Computed values

Crystal  Space group  Case  Method  Result
KAlRu₂O₆  No. 44  (001) plane strained biaxially by +1%  LDA  E(ε) − E(0) 2.038 meV per atom; mean in-plane stress (negative in compression) 3.034 GPa
Hf₂ZrTiN₄  No. 25  under biaxial strain of +2% in the (001) plane, other dimensions fixed  PET-MAD-S 1.6 (machine-learned potential)  E(ε) − E(0) 14.36 meV per atom; mean in-plane stress (negative in compression) 9.704 GPa
beta1-trinickel silicide  -  (111) plane strained biaxially by +1.2%  GFN1-xTB (tight binding)  E(ε) − E(0) 1.370 meV per atom; mean in-plane stress (negative in compression) 0.813 GPa
CuCr₂O₄ (cupric chromite)  No. 227  under biaxial strain of +1.5% in the (111) plane, other dimensions fixed  PET-OMat-S (machine-learned potential)  E(ε) − E(0) 5.749 meV per atom; mean in-plane stress (negative in compression) 5.476 GPa
ilmenite sodium metaantimonate  -  (0001) plane strained biaxially by +1%  PET-OMat-S (machine-learned potential)  E(ε) − E(0) 2.224 meV per atom; mean in-plane stress (negative in compression) 2.599 GPa
CdZnS2  P3m1  -1.5% biaxial strain in the (0001) plane  PET-OMat-S (machine-learned potential)  E(ε) − E(0) 3.506 meV per atom; mean in-plane stress (negative in compression) -1.643 GPa
LiFeNbO₄  No. 74  uniaxial strain ε = +1.2% along [100]  PET-OMat-S (machine-learned potential)  E(ε) − E(0) 0.480 meV per atom; uniaxial stress (tension positive) 1.045 GPa
MgZnSe₂  No. 123  shear strain of +6.75% between the [110] and [001] directions  MS2  E(ε) − E(0) 12.30 meV per atom; σ_shear 2.961 GPa
Ge₃Si  No. 115  shear strain of +1.5% between the [100] and [001] directions  TPSS  E(ε) − E(0) 0.997 meV per atom; σ_shear 0.940 GPa
ZrO₂ (zirconium(IV) oxide)  No. 29  uniaxial strain ∥ [100]: +2.4%, transverse dimensions constant  PBEsol  E(ε) − E(0) 6.803 meV per atom; uniaxial stress (tension positive) 7.682 GPa
InTaO4  Cmmm  -1% biaxial strain in the (100) plane  PBE  E(ε) − E(0) 3.561 meV per atom; mean in-plane stress (negative in compression) -4.210 GPa
Ga₃B₂As₄Sb  No. 160  (0001) plane strained biaxially by -1%  PBE  E(ε) − E(0) 2.087 meV per atom; mean in-plane stress (negative in compression) -1.623 GPa